Computed values

* Nb₄BaO₆ [P4/mmm, no. 123]: r2SCAN meta-GGA G-modulus 121 GPa, E 302 GPa, Poisson ratio (ν) 0.25, crystal density 6.96 g/cc, bulk modulus −V(∂P/∂V) 200 GPa, elastic anisotropy (universal index) 0.30
* Pt₂RhRuLa₈ [P2/m, no. 10]: r2SCAN meta-GGA La 5d PDOS at E_F (states/eV/La atom) 0.86, La 4f PDOS at E_F (states/eV/La atom) 0.080, Ru 4d PDOS at E_F (states/eV/Ru atom) 0.14, Rh 4d PDOS at E_F (states/eV/Rh atom) 0.11, Pt 5d PDOS at E_F (states/eV/Pt atom) 0.090
* Li2MgPdO4 [P2/m]: r2SCAN shifted to the HSE06 gap refractive index in the long-wavelength limit 2.28, high-frequency dielectric constant 5.22, index of refraction at 589 nm 2.42, zero-frequency electronic birefringence Δn(0) 0.210, birefringence Δn at 589 nm 0.235, threshold energy for direct absorption of 1 per micrometer 2.91 eV
* Pu₃CrLi₄S₈ [R3̄m, no. 166]: r2SCAN meta-GGA m_h* (ab plane) 35 m₀
* In₄AuPtSr₂ [Amm2, no. 38]: r2SCAN meta-GGA 400–700 nm absorption cross section per volume of a sphere in water in the small-particle limit 16 μm²/μm³, 700–1350 nm absorption cross section per volume of a sphere in water in the small-particle limit 6.1 μm²/μm³
* RhNiTi₄ [P4/mmm, no. 123]: r2SCAN meta-GGA G-modulus 74.8 GPa, E 195 GPa, Poisson ratio (ν) 0.30, crystal density 6.58 g/cc, bulk modulus −V(∂P/∂V) 161 GPa, elastic anisotropy (universal index) 0.17
* PbMgBr4 [P2/m]: r2SCAN+rVV10 electron band mass 0.73 m₀
* CsAuCl4 [C2/c]: r2SCAN+rVV10 electron band mass 2.50 m₀
* In₂CuPd₅ [Pbam, no. 55]: r2SCAN meta-GGA real part of the dielectric function at 633 nm -13, Im(ε) at 633 nm 23
* Cu₂VO₇P [Cm, no. 8]: r2SCAN meta-GGA second-order elastic constant C11 56.4 GPa, second-order elastic constant C12 30.0 GPa, second-order elastic constant C13 53.1 GPa, second-order elastic constant C22 213 GPa, second-order elastic constant C23 92.9 GPa, second-order elastic constant C33 168 GPa
* VP₂O₇ [P2₁, no. 4]: r2SCAN+U G-modulus 41.8 GPa, E 105 GPa, Poisson ratio (ν) 0.25, crystal density 2.97 g/cc, bulk modulus −V(∂P/∂V) 58.0 GPa, elastic anisotropy (universal index) 3.2
* Sr₂OsO₆H [P1, no. 1]: r2SCAN meta-GGA ΔH_f -2.0 eV atom⁻¹